DFT results

Q: What does optB88-vdW give for a neutral Ta-on-Pb antisite in Pb2ScTaO6 (space group Amm2) (30-atom cell) (remark: doubtful)?
A: The net spin moment of the cell is 0.272 μB and the largest spin moment on one atom is 0.084 μB.

Q: What does r²SCAN+D3(BJ) give for the (1 1 0) surface of cubic boron arsenide (space group F-43m, cubic) (8.5 Å film)?
A: The electron affinity is 4.7 eV.

Task: estimate the WC result for orthorhombic Pt2CoNiCu4Al8 (space group Fmm2, orthorhombic).
Answer: calculated band gap 0.0 eV

Task: estimate the r²SCAN+D3(BJ) result for a 2D form of I-copper tungsten sulfide (space group I-42m, tetragonal) (4 layers).
Answer: calculated smallest direct gap 2.064 eV

Q: What does MACE-MPA-0+D3(BJ) (machine-learned potential) give for orthorhombic Hf2ZrTiO8 (space group C222, orthorhombic)?
A: The volume is 14 Å³/atom.

Task: estimate the GGA-PBE result for a Nb-on-Hf substitution (next to 1 S and 5 Se) in a sheet of Hf2ZrS2Se4 (1 in 6) (remark: doubtful).
Answer: net spin moment of the cell 1 μB and largest spin moment on one atom 0.376 μB

Task: estimate the revTPSS result for a (010) surface slab of GaAl2N3 (about 14 Å thick ({110} on the underlying cubic axes)).
Answer: ionization energy 5.6 eV

Task: estimate the GGA-PBE result for neutral antisite Al on the Ga sublattice (site 1 of 3) in monoclinic Ga3AlO6 (space group Cm, monoclinic) (30-atom cell, from the pure elements).
Answer: formation energy -2.9 eV

Task: estimate the WC result for the (0001) surface of β-Si3N4 (space group P63/m) (4.4 Å film).
Answer: ionization energy 5.9 eV

Q: What does GGA-PBEsol give for orthorhombic Hf2TiVO8 (space group C222, orthorhombic)?
A: The formation energy is -3.2 eV/atom.

Q: What does WC give for the (10-10) surface of 2H-silicon carbide (space group P63mc, hexagonal) (8.0 Å film, hydrogen-capped)?
A: The electron affinity is 2.1 eV.

Task: estimate the PBE0+D4 result for monoclinic Mg3Zn2HgO6 (space group C2, monoclinic).
Answer: calculated band gap 3.2 eV

Q: What does MACE-MPA-0+D3(BJ) (machine-learned potential) give for cubic Na3SbO3 (space group I-43m, cubic)?
A: The formation energy is -1.8 eV/atom.

Task: estimate the GGA-PBE result for the (11-20) surface of Sn2AsI (space group R-3m) (4.2 Å film).
Answer: ionization energy 4.4 eV

Task: estimate the GGA-PBEsol result for the (0 1 0) surface of monoclinic InGa5P6 (space group Cm, monoclinic) (11.7 Å film).
Answer: mean distance to the nearest neighbour 2.352 Å, distance between the film's outermost nuclei 10.53 Å and shortest distance between two atoms 2.322 Å

Q: What does GGA-PBE give for a (110) surface slab of indium phosphide (about 13 Å thick)?
A: The ionization energy is 5.2 eV.

Q: What does r²SCAN give for TaNbP2 (space group Pc)?
A: The formation energy is -1.1 eV/atom.

Q: What does SevenNet-0 (machine-learned potential) give for PbCdSTe (space group Cm)?
A: The volume is 27 Å³/atom.

Q: What does RPBE give for ScTaRu2Si2 (space group Pmn21)?
A: The density of states within about 0.4 eV of the Fermi level is 0.515 states/eV per atom.

Task: estimate the GGA-PBEsol result for the (10-10) surface of 2H-copper gallium oxide (space group P63/mmc, hexagonal) (5.1 Å film) (remark: doubtful: it includes the strain energy of another functional's geometry).
Answer: surface energy 1.0 J/m2

Q: What does r²SCAN give for the (1 1 0) surface of tetragonal Fe4Co (space group I4/m, tetragonal) (13.5 Å film)?
A: The calculated band gap is 0.0 eV.

Task: estimate the GW (G₀W₀@PBE) result for Ca2WSeO8 (space group I-4).
Answer: calculated band gap 6.2 eV

Q: What does GGA-PBEsol give for an As-on-S substitution in tetragonal Pb4SSe3 (space group P4/mmm, tetragonal) (1 in 4)?
A: The lattice constant a is 4.271 Å, the lattice constant c is 12.09 Å, the mean distance from the doped site to its 6 nearest neighbours is 2.977 Å and the change in volume per atom is -0.338 %.

Task: estimate the GGA-PBE result for a Ti-on-Ta substitution (site 1 of 2) in rhombohedral NaLiTa2O6 (space group R3, rhombohedral) (1 in 8).
Answer: calculated widest gap near the Fermi level 3.180 eV and calculated gap between filled and empty levels 0.000 eV

Task: estimate the HSE06@PBE result for Se substituting for S (site 2 of 4) in Zn5S4Te (space group Cm) (1 in 12).
Answer: calculated widest gap near the Fermi level 1.071 eV and calculated gap between filled and empty levels 1.071 eV

Q: What does vdW-DF-cx give for the (1 1 0) surface of orthorhombic FePtNi2 (space group Pmmm, orthorhombic) (8.3 Å film)?
A: The density of states within about 0.2 eV of the Fermi level is 1.087 states/eV per atom, the spin polarisation near the Fermi level is -56.34 % and the largest spin moment on one atom is 3.003 μB.

Task: estimate the r²SCAN result for a neutral vacant La site in orthorhombic LaGa2 (space group Cmmm, orthorhombic) (under -2.4% of biaxial strain in the (11-20) plane, 24-atom cell).
Answer: density of states within about 0.4 eV of the Fermi level 0.509 states/eV per atom

Task: estimate the GGA-PBE result for the (1 0 0) surface of orthorhombic YbBiSb (space group Amm2, orthorhombic) (11.4 Å film).
Answer: surface energy 0.5 J/m2

Q: What does GGA-PBEsol give for the (1 1 0) surface of orthorhombic CoNiAl2 (space group Pmm2, orthorhombic) (8.7 Å film)?
A: The work function is 4.6 eV.

Q: What does LDA give for the (0 0 1) surface of nickel (5.2 Å film)?
A: The net magnetic moment is 0.7 μB/atom.

Task: estimate the GGA-PBEsol result for the (1 1 0) surface of orthorhombic Zn3SO2 (space group Cmc21, orthorhombic) (10.2 Å film).
Answer: surface energy 0.7 J/m2

Q: What does LDA give for the (1 0 0) surface of MnP-type nickel germanide (5.3 Å film) (remark: doubtful: it includes the strain energy of another functional's geometry)?
A: The surface energy is 2.0 J/m2.